Computed values

compound	case	functional	remark	log10 uptake rate on Mo(110) minus log10 uptake rate on Si3N4 at 150 °C	log10 uptake rate on Mo(110) minus log10 uptake rate on Si3N4 at 250 °C	log10 uptake rate on Mo(110) minus log10 uptake rate on Si3N4 at 350 °C
clean Mo(110) vs. a-Si3N4 bearing 4.3 NH2/nm² and 4.3 NH/nm²	initial uptake of tetrakis(dimethylamido)molybdenum after the inhibitor aniline (100 Pa; a layer with a one-molecule gap in each cell wherever it stays), p_precursor = 10 Pa	transition-state theory on rev-vdW-DF2//r2SCAN+rVV10 (no better than guessing on published processes)	this method missed its lab check on sticking probabilities; first steps on ideal surfaces, not a film's selectivity; one patch of a glass that a learned potential made; the reference surface relaxed to a lower form; the slab has a lower form; this approach missed its lab check on selectivity; uptake on Mo(110) may be too high	4.7	3.3	2.4